Computed values

1. bulk SiGe (F-43m) in which 1.56% of the germanium sites are occupied by manganese (impurity density 3.7×10²⁰ cm⁻³), long-range-ordered alloy, regularly spaced neutral dopants, constrained to the pristine r2SCAN cell, no SO coupling: r²SCAN (remark: not checked against measurements; its carriers are neither clearly free nor bound; the valence band edge is ill-defined) doping-induced shift of the lowest level of the split valence band edge (majority spin) -0.190 eV, weight of the valence band maximum (VBM) state in its lowest split level, majority spin 63 %, shift due to doping of the second-lowest majority-spin level arising from the splitting of the valence band maximum (VBM) 0.524 eV, majority-spin spectral weight of the second-lowest level of the split valence band edge 35 %
2. thallium-doped diamond (Fd-3m, 1.56% of C sites substituted, 2.8×10²¹ cm⁻³), non-SOC calculation, ordered array of neutral impurities, host at its undoped r2SCAN lattice constants: HSE06 on r2SCAN geometries (remark: not checked against measurements; the valence band edge is ill-defined) doping-induced shift of the lowest level of the split valence band edge (majority spin) -0.715 eV, weight of the valence band maximum (VBM) state in its lowest split level, majority spin 62 %, shift due to doping of the second-lowest majority-spin level arising from the splitting of the valence band maximum (VBM) 1.225 eV, majority-spin spectral weight of the second-lowest level of the split valence band edge 32 %
3. Mg-substituted 4H-SiC (P63mc, 6.25% of Si atoms replaced, dopant density 3.0×10²¹ cm⁻³), ordered array of neutral impurities on quasi-cubic (k) sites, 4 nearest-neighbor C, pure host's r2SCAN lattice, local symmetry 3m, spin-orbit coupling neglected: r²SCAN (remark: not checked against measurements; another form is close in energy, and other methods may prefer it; the valence band edge is ill-defined) doping-induced shift of the lowest level of the split valence band edge (majority spin) -0.293 eV, weight of the valence band maximum (VBM) state in its lowest split level, majority spin 27 %, shift due to doping of the second-lowest majority-spin level arising from the splitting of the valence band maximum (VBM) 0.074 eV, majority-spin spectral weight of the second-lowest level of the split valence band edge 68 %
4. 3C-SiC (F-43m) containing 3.0×10²¹ cm⁻³ of substitutional Be_Si (6.25% of the Si sublattice), without spin-orbit coupling, r2SCAN cell size and shape kept as before doping, periodically spaced neutral dopants, local point group -43m: LAK on r2SCAN geometries (remark: not checked against measurements; another form is close in energy, and other methods may prefer it) ΔE on doping, lowest split VBM level (minority spin) -0.590 eV, spectral weight of the lowest sublevel of the split VB edge for minority spin 17 %, ΔE on doping, 2nd-lowest split VBM level (minority spin) 0.392 eV, minority-spin spectral weight of the second-lowest VBM sublevel 82 %
5. 2H-WS2 (P63/mmc) with Si on 2.08% of the S sites (7.7×10²⁰ cm⁻³), bulk layered crystal, periodic array of neutral dopants, at the undoped r2SCAN+rVV10 lattice, no spin-orbit coupling: LAK on r2SCAN+rVV10 geometries (remark: not checked against measurements; the valence band edge is ill-defined) doping-induced shift of the lowest sublevel of the split valence band edge -0.289 eV, weight of the lowest split VBM level in the spectral function 43 %, dopant-induced energy shift of the second-lowest-lying state split from the valence-band edge 0.355 eV, spectral weight in the next-to-lowest level arising from valence band edge splitting 55 %
6. Si3Ge:Cd (P-4m2, [Cd] = 7.5×10²⁰ cm⁻³, 6.25% of Ge sites), long-range-ordered alloy, regularly spaced neutral dopants, constrained to the pristine r2SCAN cell, no SO coupling: LAK on r2SCAN geometries (remark: not checked against measurements; its carriers are neither clearly free nor bound; the valence band edge is ill-defined) ΔE on doping, lowest split VBM level (minority spin) -0.504 eV, spectral weight of the lowest sublevel of the split VB edge for minority spin 34 %, ΔE on doping, 2nd-lowest split VBM level (minority spin) 0.430 eV, minority-spin spectral weight of the second-lowest VBM sublevel 64 %
7. cubic BN (F-43m) with Si on 6.25% of the N sites (5.3×10²¹ cm⁻³), periodic array of neutral dopants, at the undoped r2SCAN lattice, site symmetry -43m, no spin-orbit coupling: TASK on r2SCAN geometries (remark: not checked against measurements; another form is close in energy, and other methods may prefer it; its carriers are neither clearly free nor bound; the valence band edge is ill-defined) doping-induced shift of the lowest level of the split valence band edge (majority spin) -0.806 eV, weight of the valence band maximum (VBM) state in its lowest split level, majority spin 57 %, shift due to doping of the second-lowest majority-spin level arising from the splitting of the valence band maximum (VBM) 2.014 eV, majority-spin spectral weight of the second-lowest level of the split valence band edge 37 %
8. BAs (F-43m) with Zn on 6.25% of the B sites (2.3×10²¹ cm⁻³), periodic array of neutral dopants, at the undoped r2SCAN lattice, no spin-orbit coupling: r²SCAN (remark: not checked against measurements) doping-induced shift of the lowest sublevel of the split valence band edge -1.282 eV, weight of the lowest split VBM level in the spectral function 14 %, dopant-induced energy shift of the second-lowest-lying state split from the valence-band edge 0.385 eV, spectral weight in the next-to-lowest level arising from valence band edge splitting 82 %
9. Mn-doped Ge (Fd-3m, 6.8×10²⁰ cm⁻³, 1.56 at.% substitutional Mn), non-SOC calculation, ordered array of neutral impurities, host at its undoped r2SCAN lattice constants, conduction band edge defined at L: HSE06 on r2SCAN geometries (remark: not checked against measurements; its carriers are neither clearly free nor bound; the valence band edge is ill-defined) doping-induced shift of the lowest level of the split valence band edge (majority spin) -0.524 eV, weight of the valence band maximum (VBM) state in its lowest split level, majority spin 33 %, shift due to doping of the second-lowest majority-spin level arising from the splitting of the valence band maximum (VBM) 0.537 eV, majority-spin spectral weight of the second-lowest level of the split valence band edge 65 %
10. hexagonal SiC (4H, P6₃mc) containing 7.6×10²⁰ Zn atoms/cm³ in place of 1.56% of the Si atoms, dopants: neutral and periodic, site: hexagonal, neighbors: 4 C, lattice: undoped r2SCAN, site symmetry: 3m, SOC: off: r²SCAN (remark: not checked against measurements; another form is close in energy, and other methods may prefer it; the valence band edge is ill-defined) ΔE on doping, lowest split VBM level (minority spin) -0.112 eV, spectral weight of the lowest sublevel of the split VB edge for minority spin 73 %, ΔE on doping, 2nd-lowest split VBM level (minority spin) 0.539 eV, minority-spin spectral weight of the second-lowest VBM sublevel 25 %
11. GaN:Mn (P63mc, [Mn] = 1.2×10²¹ cm⁻³, 2.78% of Ga sites), without spin-orbit coupling, r2SCAN cell size and shape kept as before doping, periodically spaced neutral dopants, local point group 3m: r²SCAN (remark: not checked against measurements) doping-induced shift of the lowest level of the split valence band edge (majority spin) -0.106 eV, weight of the valence band maximum (VBM) state in its lowest split level, majority spin 80 %, shift due to doping of the second-lowest majority-spin level arising from the splitting of the valence band maximum (VBM) 1.210 eV, majority-spin spectral weight of the second-lowest level of the split valence band edge 16 %
12. bulk SiGe (F-43m) in which 3.12% of the silicon sites are occupied by oxygen (impurity density 7.3×10²⁰ cm⁻³), ordered alloy host, periodically repeated neutral impurities of 3m point symmetry, r2SCAN lattice of the dopant-free host, spin-orbit coupling not included: r²SCAN (remark: not checked against measurements; another form is close in energy, and other methods may prefer it) doping-induced shift of the lowest sublevel of the split valence band edge -0.121 eV, weight of the lowest split VBM level in the spectral function 81 %, dopant-induced energy shift of the second-lowest-lying state split from the valence-band edge 0.606 eV, spectral weight in the next-to-lowest level arising from valence band edge splitting 9 %
13. P6₃mc phase of GaN with 1.39% of its nitrogen atoms replaced by chlorine (6.1×10²⁰ cm⁻³), non-SOC calculation, ordered array of neutral impurities, host at its undoped r2SCAN lattice constants: LAK on r2SCAN geometries (remark: not checked against measurements) doping-induced shift of the lowest sublevel of the split valence band edge -0.385 eV, weight of the lowest split VBM level in the spectral function 11 %, dopant-induced energy shift of the second-lowest-lying state split from the valence-band edge -0.002 eV, spectral weight in the next-to-lowest level arising from valence band edge splitting 86 %
14. 4H-SiC (P63mc) with Mg on 2.78% of the Si sites (1.3×10²¹ cm⁻³), periodic array of neutral dopants, site beside 4 C (quasi-cubic), at the undoped r2SCAN lattice, site symmetry 3m, no spin-orbit coupling: r²SCAN (remark: not checked against measurements; another form is close in energy, and other methods may prefer it; the valence band edge is ill-defined) ΔE on doping, lowest split VBM level (minority spin) -0.122 eV, spectral weight of the lowest sublevel of the split VB edge for minority spin 74 %, ΔE on doping, 2nd-lowest split VBM level (minority spin) 0.744 eV, minority-spin spectral weight of the second-lowest VBM sublevel 23 %
15. GaAs (F-43m) with F on 6.25% of the As sites (1.4×10²¹ cm⁻³), neutral dopant superlattice, r2SCAN cell parameters of the undoped host, mm2 (C_2v) symmetry at the dopant, SOC excluded: HSE06 on r2SCAN geometries (remark: not checked against measurements; the host is distorted throughout the cell) doping-induced shift of the lowest sublevel of the split valence band edge -0.299 eV, weight of the lowest split VBM level in the spectral function 48 %, dopant-induced energy shift of the second-lowest-lying state split from the valence-band edge 0.033 eV, spectral weight in the next-to-lowest level arising from valence band edge splitting 28 %
16. InP (F-43m) with Sn on 3.12% of the P sites (6.1×10²⁰ cm⁻³), periodic array of neutral dopants, at the undoped r2SCAN+rVV10 lattice, no spin-orbit coupling: r²SCAN (remark: not checked against measurements; its carriers are neither clearly free nor bound; the valence band edge is ill-defined) ΔE on doping, lowest split VBM level (minority spin) -0.352 eV, spectral weight of the lowest sublevel of the split VB edge for minority spin 34 %, ΔE on doping, 2nd-lowest split VBM level (minority spin) 0.307 eV, minority-spin spectral weight of the second-lowest VBM sublevel 64 %